compound	space group	system	theory	result
CrAl3	P63/mmc	-	LDA	density of states within about 0.2 eV of the Fermi level 0.610 states/eV per atom; spin polarisation near the Fermi level -7.77 %; largest spin moment on one atom 1.889 μB; magnetocrystalline anisotropy (positive for an easy axis) 0.001 meV/atom; magnetocrystalline anisotropy per volume (positive for an easy axis) 0.006 MJ/m³; orbital moment of the most magnetic element -0.003 μB
Co4Pd	R-3m	(11-20) face, 6.3 Å thick layer	HSEsol	work function 4.50 eV
YPtP	P-6m2	Hf_Y center, substitution level 1/12	rMS-RPBEl	substitution energy 1.21 eV
Fe5Ge	P-3m1	(11-20) face, 6.0 Å thick layer	r2SCAN	surface energy 2.06 J/m²
ScFeSi	P4/nmm	neutral Sc_i center, 24-atom supercell	HSEsol	density of states within about 0.4 eV of the Fermi level 0.449 states/eV per atom
Zr6MoAg	C2/m	(100) face, 9.3 Å thick layer	r2SCAN	work function 3.88 eV
PtCu5Ni	P1	-	r2SCAN	volume 11.9 Å³ per atom
Ag2MoBr6	-	neutral V_Ag center in a sheet, pure-element reservoirs, 36-atom supercell	PET-OMat-S (machine-learned potential)	formation energy 0.43 eV